Computed values

Compound; Symmetry; Case; Functional; EA [eV]; lab value
CdMgSeTe (010); Cc; 4.4 Å thick; r2SCAN+D3(BJ)-ATM; 3.1; -
thallium fluoride (TlF); -; thin (010)-oriented layer, film thickness ~9 Å; HSEsol; 2.5; -
bismuth oxysulfide (Bi₂O₂S); Pnnm; (001)-oriented surface, 5.7 Å thick; vdW-DF3-opt1; 4.9; -
A-type gadolinium oxide (112̄0); -; 5.6 Å thick; HSE06; 1.3; Gd2O3 (Ia-3): electron affinity = 2.5 eV